Calculated properties

| compound | symmetry | functional | states at the Fermi level [per eV per atom] |
|---|---|---|---|
| orthorhombic Hf₂ZrNi₄Ge₄ | Immm | r²SCAN | 0.27 |